First-principles data

Within PBE+D3(BJ), β-antimony telluride (space group C2/m) is found to have a shortest bond length from Sb to its first coordination sphere of 2.873 Å and a distance from Sb to its farthest first-shell neighbor of 3.289 Å.
Within DFT (PBEsol), Rb2AgSbO4 (space group P2_1/m) is found to have a theoretical electronic band gap of 1.0 eV.
InGaP2 (space group R-3m) was studied in r2SCAN+SOC (remark: doubtful: it includes the strain energy of another functional's geometry), where its ΔE_f equals 0.0 eV atom⁻¹.
In5GaPAs5 (space group P3m1) (-1.5% (0001) biaxial strain) was studied in DFT (PBEsol), where its atomic volume equals 26 Å³/atom.
Within revPBE, GaNbC2 (space group P3m1) is found to have a ΔE_f of 0.4 eV atom⁻¹.
Within mBJ, Ba4PbZr5O15 (space group P4/mmm) is found to have an electron band mass of 0.65 m_e.
Within DFT (PBEsol), zinc-blende GaN (space group F-43m) is found to have a bulk modulus of 185 GPa. Measurements on GaN (wurtzite, P63mc) find a bulk modulus of 187 GPa (high-pressure X-ray diffraction).
Cu3Sn4O12 (space group Im-3) was studied in HSE06 hybrid DFT, where its theoretical electronic band gap equals 0.0 eV.
ordered Sn0.75Si0.25O2 (space group Pmmm) (Pmmm chemical order, 0% hetero-pairs) was studied in rSCAN (remark: doubtful: it includes the strain energy of another functional's geometry), where its ΔE_f equals -2.0 eV atom⁻¹.
GaCu2InO4 (space group C2/m) was studied in DFT-LDA, where its atomic volume equals 12 Å³/atom.
Within LAK, ordered GaP0.5Sb0.5 (space group P-4m2) is found to have an atomic volume of 26 Å³/atom.
Within DFT (PBE), delafossite AuAlO2 (space group R-3m) is found to have a bulk modulus of 173 GPa.
ScCu2InO4 (space group P-3m1) was studied in DFT (PBEsol), where its lowest zone-centre optic mode frequency (negative when imaginary) equals 43.36 cm^-1.
gamma′-Fe4C (space group Pm-3m) (+1% (001) biaxial strain) was studied in PET-OMat-S (machine-learned potential), where its energy difference ΔE with respect to the unstrained lattice equals 2.087 meV per atom and its half-trace of the in-plane stress tensor (compression negative) equals 3.050 GPa.
Within DFT (PBE), VNbO4 (space group P-42_1m) (without spin polarization) is found to have a unit cell dimension a of 4.748 Å, a c-axis lattice parameter of 5.830 Å, a calculated density of 5.253 g/cc and an average nearest-neighbor distance ⟨d_NN⟩ of 1.971 Å.
Within DFT (PBE), MgEu (space group Pm-3m) (uniaxially strained by -1% along [001]) is found to have a calculated density of 4.588 g/cc, an average nearest-neighbor distance ⟨d_NN⟩ of 3.461 Å, a shortest bond length from Mg to its first coordination sphere of 3.461 Å, a distance from Mg to its farthest first-shell neighbor of 3.461 Å and an avg. transverse strain ε_T of 0.367 %.